DFT results

Formula  Space group  Case  Theory  Work function [eV]  lab value
Ta3Ni4Si4  Immm  (015) surface, no spin  r2SCAN  4.5  -
(0 1 0)-oriented InPt2Cs2 surface  Ibam  -  r2SCAN+rVV10  2.1  -
(1 1 1)-oriented ZnNi3 surface  Pm-3m  -  r2SCAN  4.8  -
(1 0 1)-oriented CuLu surface  Cmcm  -  r2SCAN  3.6  -
(2 1 2)-oriented Ga2CuTa surface  P4/mmm  -  r2SCAN  4.4  -
(3 1 1)-oriented cubic Laves phase Co2Sc surface  -  -  r2SCAN  3.9  -
TiVAl2  I4/mmm  (111) surface  r2SCAN  4.1  -
(3 1 1)-oriented OsErHoB6 surface  Pbam  -  LDA  4.2  -
(0 0 1)-oriented MnP-type nickel monosilicide surface  -  spin-unpolarized  r2SCAN  4.5  NiSi (Pnma): work function 4.82 eV
(1 5 0)-oriented Pt2Ta surface  Cmcm  -  r2SCAN  4.6  -
Tb2Ir3Si  P63/mmc  (10-11) surface  r2SCAN  3.2  -
(1 0 0)-oriented SnIr2Nb3O surface  Fd-3m  -  r2SCAN  3.6  -